DFT results

1. TaCoRe [No. 156]: AM05 mean density of states in a window of roughly ±0.2 eV centred on E_F 1.119 states/eV per atom, mean Fermi speed 2.962 10⁵ m/s, spin polarisation near the Fermi level -44.91 %, maximum spin magnetic moment on a single atom 1.626 Bohr magnetons
2. HfTiSi4 [Amm2], +1.5% biaxial strain in the (001) plane: PW91 mean density of states in a window of roughly ±0.2 eV centred on E_F 0.261 states/eV per atom, ΔE vs. the undeformed cell 6.314 meV/atom, average in-plane stress (tensile positive) 4.229 GPa
3. HfNbN2 [No. 156], same cell size and shape as TaNbN2: LAK mean density of states in a window of roughly ±0.2 eV centred on E_F 0.714 states/eV per atom, mean Fermi speed 2.893 10⁵ m/s
4. VFe2Co [No. 123], +0.75% [100] uniaxial strain: LDA (remark: doubtful) mean density of states in a window of roughly ±0.2 eV centred on E_F 1.064 states/eV per atom, mean Fermi speed 2.042 10⁵ m/s, spin polarisation near the Fermi level -67.16 %, maximum spin magnetic moment on a single atom 1.669 Bohr magnetons
5. PdPb2 [No. 140]: PBE mean density of states in a window of roughly ±0.2 eV centred on E_F 0.486 states/eV per atom
6. TaNbCN [Pmm2], -1.2% biaxial strain in the (010) plane: PBE mean density of states in a window of roughly ±0.2 eV centred on E_F 0.540 states/eV per atom, mean Fermi speed 3.719 10⁵ m/s, ΔE vs. the undeformed cell 7.423 meV/atom, average in-plane stress (tensile positive) -8.687 GPa
7. AlSb [No. 63]: PBEsol mean density of states in a window of roughly ±0.2 eV centred on E_F 0.336 states/eV per atom
8. HfZrVSe6, 2D sheet: LDA mean density of states in a window of roughly ±0.2 eV centred on E_F 0.543 states/eV per atom, spin polarisation near the Fermi level 85.52 %, maximum spin magnetic moment on a single atom 1.108 Bohr magnetons
9. Hf3Zr2CN4 [No. 160]: PBE mean density of states in a window of roughly ±0.2 eV centred on E_F 0.300 states/eV per atom
10. CuAl2SiO6 [No. 164]: optB88-vdW mean density of states in a window of roughly ±0.2 eV centred on E_F 0.299 states/eV per atom, spin polarisation near the Fermi level -96.05 %, maximum spin magnetic moment on a single atom 0.617 Bohr magnetons
11. TiMoN2 [No. 156]: LDA mean density of states in a window of roughly ±0.2 eV centred on E_F 0.564 states/eV per atom, maximum spin magnetic moment on a single atom 0.000 Bohr magnetons
12. Ag2Cu3NiSn2 [Amm2], +2% biaxial strain in the (001) plane, other dimensions held: LAK mean density of states in a window of roughly ±0.2 eV centred on E_F 0.390 states/eV per atom
13. NiCuIn3 [No. 156]: PBEsol mean density of states in a window of roughly ±0.2 eV centred on E_F 0.224 states/eV per atom
14. FeMnSSe [No. 160], same cell size and shape as MgMnSSe: PBEsol mean density of states in a window of roughly ±0.2 eV centred on E_F 1.065 states/eV per atom, mean Fermi speed 2.414 10⁵ m/s, spin polarisation near the Fermi level -50.29 %, maximum spin magnetic moment on a single atom 4.114 Bohr magnetons
15. Pt2SiGe [No. 26], +0.75% [100] uniaxial strain: TPSS mean density of states in a window of roughly ±0.2 eV centred on E_F 0.243 states/eV per atom
16. TaRuAgAl [F-43m]: PBEsol mean density of states in a window of roughly ±0.2 eV centred on E_F 0.950 states/eV per atom, mean Fermi speed 2.569 10⁵ m/s
17. Hg [No. 191], -1.6% [0001] uniaxial strain: WC (remark: doubtful) mean density of states in a window of roughly ±0.2 eV centred on E_F 0.180 states/eV per atom
18. PdAu [No. 166], under biaxial strain of -1% in the (10-10) plane: r2SCAN+rVV10 mean density of states in a window of roughly ±0.2 eV centred on E_F 0.579 states/eV per atom, mean Fermi speed 5.459 10⁵ m/s, ΔE vs. the undeformed cell 2.356 meV/atom, average in-plane stress (tensile positive) -2.375 GPa
19. AgNi3InBi [No. 187]: PBE mean density of states in a window of roughly ±0.2 eV centred on E_F 0.575 states/eV per atom
20. NbN [No. 186]: r2SCAN mean density of states in a window of roughly ±0.2 eV centred on E_F 0.253 states/eV per atom, mean Fermi speed 3.275 10⁵ m/s
21. CuZnO2 [No. 115]: PBEsol mean density of states in a window of roughly ±0.2 eV centred on E_F 0.643 states/eV per atom, mean Fermi speed 1.936 10⁵ m/s, spin polarisation near the Fermi level -32.67 %, G_H 28.78 GPa, modulus of elasticity (Hill average) 80.99 GPa, elastic tensor component C11 198.1 GPa
22. Ta2TiN3 [No. 187], 4 GPa: BLYP (remark: doubtful: the average over energy may be far from the value at the Fermi level itself, and can even change the other way) mean density of states in a window of roughly ±0.2 eV centred on E_F 0.474 states/eV per atom
23. Ta2Nb3N5 [No. 187], +1.6% (0001) biaxial strain, out-of-plane dimension fixed: LDA (remark: doubtful) mean density of states in a window of roughly ±0.2 eV centred on E_F 0.092 states/eV per atom
24. SnSTe, 2D sheet, same cell size and shape as MoSTe: PW91+SOC mean density of states in a window of roughly ±0.2 eV centred on E_F 0.790 states/eV per atom
25. Cr3Mn3Pt2 [No. 187]: PBEsol mean density of states in a window of roughly ±0.2 eV centred on E_F 1.020 states/eV per atom
26. CdLaPd [P-62m]: LDA (VWN) mean density of states in a window of roughly ±0.2 eV centred on E_F 0.678 states/eV per atom
27. Cu2AuCl3 [No. 164]: PBE (remark: doubtful) mean density of states in a window of roughly ±0.2 eV centred on E_F 0.204 states/eV per atom
28. ZrSnSe4 [No. 10], under biaxial strain of +1.5% in the (100) plane: PBE (remark: doubtful: the k-mesh, or the interpolation on it, may be too coarse) mean density of states in a window of roughly ±0.2 eV centred on E_F 0.225 states/eV per atom
29. WTe2, 2D sheet: PBE mean density of states in a window of roughly ±0.2 eV centred on E_F 0.166 states/eV per atom
30. TiSTe, 2D sheet, uniaxial Δa/a_0 = +2%, with a the shortest lattice vector: r2SCAN (remark: doubtful) mean density of states in a window of roughly ±0.2 eV centred on E_F 0.250 states/eV per atom
31. Ga3BIn [No. 221]: WC mean density of states in a window of roughly ±0.2 eV centred on E_F 0.486 states/eV per atom
32. TaWCSi [No. 160], under biaxial strain of +1% in the (0001) plane: r2SCAN mean density of states in a window of roughly ±0.2 eV centred on E_F 0.697 states/eV per atom, mean Fermi speed 4.288 10⁵ m/s